First-principles data

Within HSE06, the In–N complex (InHf–NO) in m-hafnium(IV) oxide (charge-state-specific ground-state geometry) (remark: the supercell may bias an open shell's anisotropy; not checked against measurements) is found to have a Fermi level above E_V at which the stable charge state changes between +4 and +3, for a hydrostatic volume change of -1.5% of 0.659 eV, a Fermi level above E_V at which the stable charge state changes between +4 and +3, for a hydrostatic volume change of +1.5% of 0.829 eV, a CTL (+4/+3) referenced to the valence band edge, -2% in-plane biaxial strain on (001) of 0.684 eV, a CTL (+4/+3) referenced to the valence band edge, +2% in-plane biaxial strain on (001) of 0.883 eV, a defect level E(+4/+3) − E_v, uniaxially stressed along [100] to -1% strain of 0.755 eV and a defect level E(+4/+3) − E_v, uniaxially stressed along [100] to +1% strain of 0.712 eV.

Within HSE06, the Cd–Cd complex (CdGa–CdGa) in wurtzite gallium mononitride in P63mc (charge-state-specific ground-state geometry) (remark: not checked against measurements) is found to have a Fermi level above E_V at which the stable charge state changes between 0 and -1, for a hydrostatic volume change of -1.5% of 0.464 eV, a Fermi level above E_V at which the stable charge state changes between 0 and -1, for a hydrostatic volume change of +1.5% of 0.455 eV, a CTL (0/-1) referenced to the valence band edge, -2% in-plane biaxial strain on (001) of 0.484 eV, a CTL (0/-1) referenced to the valence band edge, +2% in-plane biaxial strain on (001) of 0.309 eV, a thermodynamic transition level (0/-1) relative to the valence band maximum, uniaxial stress along [100] giving -1% strain, energetically preferred orientation of 0.448 eV and a thermodynamic transition level (0/-1) relative to the valence band maximum, uniaxial stress along [100] giving +1% strain, energetically preferred orientation of 0.433 eV.